First-principles data

CdCuO2 in #123; PBE; mass density: 7.253 g cm⁻³; avg. NN distance rNN: 2.278 Å; unit cell dimension a: 3.233 Å; c-axis lattice parameter: 4.556 Å; mean Cu-site bond distance (CN = 6): 2.283 Å
NaNbO2 in P3m1; PBE; mass density: 5.256 g cm⁻³; avg. NN distance rNN: 2.173 Å
CaSnO2 in #99; PBE+D3(BJ); mass density: 4.624 g cm⁻³; avg. NN distance rNN: 2.216 Å; unit cell dimension a: 3.982 Å; mean Ca-site bond distance (CN = 4): 2.271 Å
InGaAs2 in Pmc21; PBE; mass density: 5.218 g cm⁻³; avg. NN distance rNN: 2.538 Å; unit cell dimension a: 4.201 Å; b-axis length: 7.308 Å; c-axis lattice parameter: 6.932 Å; mean As-site bond distance (CN = 4): 2.587 Å
Ti3V3C4Si2 in P3m1; PBEsol; mass density: 5.057 g cm⁻³; avg. NN distance rNN: 2.145 Å; unit cell dimension a: 2.979 Å; c-axis lattice parameter: 17.12 Å; average first-shell bond length around the V site: 2.052 Å
ScSb3SeTe5 in #6; PBE+D3(BJ); mass density: 6.268 g cm⁻³; avg. NN distance rNN: 2.877 Å; unit cell dimension a: 7.252 Å; b-axis length: 4.159 Å; c-axis lattice parameter: 10.19 Å; conventional unit-cell parameter β: 103.8 deg
PbCaFeBiO6 in #216; PBEsol; mass density: 7.648 g cm⁻³; avg. NN distance rNN: 2.096 Å; unit cell dimension a: 8.083 Å; mean Pb-site bond distance (CN = 12): 2.862 Å
PtPdVSi in #26; PBEsol; mass density: 11.22 g cm⁻³; avg. NN distance rNN: 2.525 Å; unit cell dimension a: 4.409 Å; b-axis length: 5.390 Å; c-axis lattice parameter: 4.738 Å; mean V-site bond distance (CN = 8): 2.643 Å
Cs2FI in P4/mbm; PBEsol; mass density: 4.358 g cm⁻³; avg. NN distance rNN: 3.101 Å; unit cell dimension a: 8.704 Å; c-axis lattice parameter: 4.141 Å; mean I-site bond distance (CN = 14): 4.051 Å
GaBiO2Te in I4mm; PBE; mass density: 8.031 g cm⁻³; avg. NN distance rNN: 2.383 Å; unit cell dimension a: 3.780 Å; c-axis lattice parameter: 12.68 Å; mean Ga-site bond distance (CN = 4): 2.081 Å
AuNi4In3 in #187; PBEsol; mass density: 9.887 g cm⁻³; avg. NN distance rNN: 2.556 Å; unit cell dimension a: 2.930 Å; c-axis lattice parameter: 17.54 Å; mean Ni-site bond distance (CN = 12): 2.724 Å
LiAlF4 in #166; PBE; mass density: 3.085 g cm⁻³; avg. NN distance rNN: 1.960 Å; unit cell dimension a: 3.586 Å; mean Al-site bond distance (CN = 2): 1.766 Å